First-principles data

ωB97M-V//ωB97X-D3(BJ) predicts that gas-phase negative ion formation via e⁻ + GaH(OH)₂ → Ga(OH)₂⁻ + H (remark: not checked against measurements) has a thermochemical threshold at 0 K of 1.28 eV.

B2GP-PLYP-D3(BJ)//ωB97X-D3(BJ) gives the gas-phase ion-pair formation e⁻ + GaMe(tBu) → GaMe⁺ + tBu⁻ + e⁻ (remark: not checked against measurements) a thermochemical threshold at 0 K of 8.90 eV.

ωB97M-V//ωB97X-D3(BJ) predicts that the gas-phase ion-pair formation e⁻ + CH2NMe2 → MeN=CH2⁺ + CH3⁻ + e⁻ (parent molecule: dimethylaminomethyl radical) (remark: not checked against measurements) has a thermochemical threshold at 0 K of 9.81 eV.

B2GP-PLYP-D3(BJ)//ωB97X-D3(BJ) predicts that the gas-phase dissociative electron attachment e⁻ + CuCl(py) → CuCl⁻ + pyridine (py: pyridine) (remark: not checked against measurements) has a thermochemical threshold at 0 K of 0.73 eV.

B2GP-PLYP-D3(BJ)//ωB97X-D3(BJ) gives the gas-phase ion-pair formation e⁻ + TaCl4(NHMe) → TaCl4⁻ + NHMe⁺ (rearranged) + e⁻ (remark: not checked against measurements; a ground state's spin is unsure) a thermochemical threshold at 0 K of 7.81 eV.

r²SCAN-D4//ωB97X-D3(BJ) gives the gas-phase dissociative electron attachment e⁻ + CoS2 → CoS⁻ + S (remark: not checked against measurements; a ground state's spin is unsure) a thermochemical threshold at 0 K of 1.21 eV.

r²SCAN-D4//ωB97X-D3(BJ) gives gas-phase negative ion formation via e⁻ + PO₂H → PO₂⁻ + H (remark: not checked against measurements) a thermochemical threshold at 0 K of 0.15 eV.

CCSD(T)//ωB97X-D3(BJ) gives the reaction TaI₃(g) + e⁻ → TaI₂⁺(g) + I⁻(g) + e⁻ (remark: not checked against measurements; a ground state's spin is unsure) a thermochemical threshold at 0 K of 7.70 eV.

PBE0-D3(BJ)//ωB97X-D3(BJ) gives electron-impact cracking of InH(OH₂) gas to InH⁺ + H₂O + 2e⁻ (remark: not checked against measurements) a thermochemical threshold at 0 K of 8.20 eV.

PBE0-D3(BJ)//ωB97X-D3(BJ) gives the gas-phase dissociative ionization e⁻ + InF3(NCMe) → InF2(NCMe)⁺ + F + 2 e⁻ (NCMe: acetonitrile) (remark: not checked against measurements) a thermochemical threshold at 0 K of 11.74 eV.

r²SCAN-D4//ωB97X-D3(BJ) gives gas-phase negative ion formation via e⁻ + IrOF₃ → IrF₃⁻ + O (remark: not checked against measurements; a ground state's spin is unsure) a thermochemical threshold at 0 K of 1.65 eV.

B2GP-PLYP-D3(BJ)//ωB97X-D3(BJ) gives the gas-phase ion-pair formation e⁻ + PN → P⁻ + N⁺ + e⁻ (parent molecule: phosphorus mononitride) (remark: not checked against measurements) a thermochemical threshold at 0 K of 19.98 eV.

ωB97M-V//ωB97X-D3(BJ) gives the gas-phase dissociative electron attachment e⁻ + SiF3(OtBu) → SiF3⁻ + OtBu (remark: not checked against measurements) a thermochemical threshold at 0 K of 3.00 eV.

r²SCAN-D4//ωB97X-D3(BJ) predicts that the gas-phase dissociative electron attachment e⁻ + GeClI → GeI + Cl⁻ (remark: not checked against measurements) has a thermochemical threshold at 0 K of 0.41 eV.

r²SCAN-D4//ωB97X-D3(BJ) predicts that the gas-phase dissociative ionization e⁻ + Ti(MeCp)F3 → TiF3⁺ + MeCp + 2 e⁻ (remark: not checked against measurements) has a thermochemical threshold at 0 K of 12.31 eV.

ωB97M-V//ωB97X-D3(BJ) predicts that the gas-phase dissociative electron attachment e⁻ + MgCp(SH) → Mg(SH) + Cp⁻ (remark: not checked against measurements) has a thermochemical threshold at 0 K of 1.84 eV.

ωB97M-V//ωB97X-D3(BJ) gives the gas-phase ion-pair formation e⁻ + GaMe(dmae) → GaMe⁺ + dmae⁻ + e⁻ (dmae: 2-dimethylaminoethoxo) (remark: not checked against measurements) a thermochemical threshold at 0 K of 8.84 eV.

r²SCAN-D4//ωB97X-D3(BJ) gives the gas-phase dissociative ionization e⁻ + Ti(OMe)2 → Ti(OMe) + OCH3⁺ (rearranged) + 2 e⁻ (remark: not checked against measurements; a ground state's spin is unsure) a thermochemical threshold at 0 K of 12.28 eV.

ωB97M-V//ωB97X-D3(BJ) gives the gas-phase dissociative ionization e⁻ + SiF3(dmp) → SiF2(dmp)⁺ + F + 2 e⁻ (dmp: 3-dimethylaminopropyl) (remark: not checked against measurements) a thermochemical threshold at 0 K of 11.24 eV.

CCSD(T)//ωB97X-D3(BJ) gives dissociative electron ionisation of an isolated OsO₄ molecule into OsO₃⁺, atomic oxygen and 2 outgoing electrons (remark: not checked against measurements; some of this molecule's thresholds have a large triples correction) a thermochemical threshold at 0 K of 15.55 eV.

ωB97M-V//ωB97X-D3(BJ) predicts that the gas-phase dissociative ionization e⁻ + RhCp(C4H6) → Rh(C4H6)⁺ + Cp + 2 e⁻ (ligand: butadiene) (remark: not checked against measurements) has a thermochemical threshold at 0 K of 10.48 eV.

B2GP-PLYP-D3(BJ)//ωB97X-D3(BJ) gives dissociative electron ionisation of an isolated ZnCl(NC₄H₈) molecule into Zn(NC₄H₈)⁺, atomic chlorine and 2 outgoing electrons (ligand: pyrrolidino) (remark: not checked against measurements) a thermochemical threshold at 0 K of 11.54 eV.

PBE0-D3(BJ)//ωB97X-D3(BJ) gives gas-phase negative ion formation via e⁻ + CHClBr → CHCl⁻ + Br (remark: not checked against measurements) a thermochemical threshold at 0 K of 1.92 eV.

PBE0-D3(BJ)//ωB97X-D3(BJ) predicts that the gas-phase dissociative ionization e⁻ + InMe(Me-amd) → In(Me-amd) + CH3⁺ + 2 e⁻ (Me-amd: N,N'-dimethylacetamidinato) (remark: not checked against measurements) has a thermochemical threshold at 0 K of 10.91 eV.

PBE0-D3(BJ)//ωB97X-D3(BJ) gives gas-phase negative ion formation via e⁻ + MoO₂H → MoO₂ + H⁻ (remark: not checked against measurements) a thermochemical threshold at 0 K of 2.34 eV.

B2GP-PLYP-D3(BJ)//ωB97X-D3(BJ) gives gas-phase dissociative attachment (e + Fe(PF₃)₃ → PF₃ + Fe(PF₃)₂⁻) (remark: not checked against measurements; spin-contaminated) a thermochemical threshold at 0 K of 0.51 eV.

PBE0-D3(BJ)//ωB97X-D3(BJ) gives the electron-induced loss of a singly charged hydrogen cation from gas-phase PH₂(SH) leaving neutral PH(SH) and 2 free electrons (remark: not checked against measurements) a thermochemical threshold at 0 K of 16.68 eV.

B2GP-PLYP-D3(BJ)//ωB97X-D3(BJ) predicts that the gas-phase dissociative electron attachment e⁻ + MoCl2(OEt) → MoCl2 + OEt⁻ (remark: not checked against measurements) has a thermochemical threshold at 0 K of 2.40 eV.

B2GP-PLYP-D3(BJ)//ωB97X-D3(BJ) gives the gas-phase dissociative ionization e⁻ + Me2CO → CH3C(O)CH2 + H⁺ + 2 e⁻ (parent molecule: acetone) (remark: this method's mean absolute error is over its lab check's limit) a thermochemical threshold at 0 K of 17.62 eV.

r²SCAN-D4//ωB97X-D3(BJ) gives the gas-phase dissociative electron attachment e⁻ + 4-MeOC6H4NH2 → C7H8NO⁻ (SMILES COc1ccc([NH])cc1) + H (parent molecule: 4-methoxyaniline) (remark: not checked against measurements) a thermochemical threshold at 0 K of 2.29 eV.

B2GP-PLYP-D3(BJ)//ωB97X-D3(BJ) predicts that the gas-phase dissociative ionization e⁻ + GaMe3(AsH3) → GaMe2(AsH3) + CH3⁺ + 2 e⁻ (remark: not checked against measurements) has a thermochemical threshold at 0 K of 13.00 eV.

CCSD(T)//ωB97X-D3(BJ) predicts that the gas-phase dissociative ionization e⁻ + PtHMe3 → PtHMe2⁺ + CH3 + 2 e⁻ (remark: not checked against measurements) has a thermochemical threshold at 0 K of 8.72 eV.